GGA-PBEsol run on Q³ α-cristobalite SiO2(101) surface (4.9 SiOH nm⁻²), band of the antisymmetric deformation of SiH3 bonded to O (2 modes per cell) at the reacting site after the step Hf-O-H* + SiH3(NiPr2) → Hf-O-SiH3* + HNiPr2 (earlier: HfCl4 binds at O-H and loses Cl as HCl, then H2O replaces the grafted group's Cl with OH, releasing HCl (three times)), 1.6 nm² cell (remark: not checked against measurements; the product may have lower forms; rough, from few k-points) finished: IR intensity per cell summed over both in-plane directions = 110 km/mol